Calculated properties

Li on C's site in 3C-SiC (F-43m) (charge +1, 2 unpaired electrons, Li relaxed off the site, like an interstitial beside a vacancy) was studied in r2SCAN meta-GGA (remark: rough, as a distortion around the defect is nearly unstable), where its spring constant for stretching between lithium and each of the 2 closest carbon atoms adjacent to it or to its initial position equals 3.7 eV/Å², its k_stretch(Li–C) for the 3rd closest C to Li among those adjacent to it or to its initial site equals 3.4 eV/Å², its spring constant for stretching between lithium and each of the 2 closest silicon atoms adjacent to it or to its initial position equals 5.1 eV/Å², its k_stretch(Li–Si) for the 3rd closest Si to Li among those adjacent to it or to its initial site equals 4.8 eV/Å², its k_stretch(Li–Si) for the 4th–5th closest Si to Li among those adjacent to it or to its initial site equals 3.4 eV/Å² and its Li–Si stretching force constant for the 6th nearest Si among the neighbors of Li and of its initial site equals 3.3 eV/Å².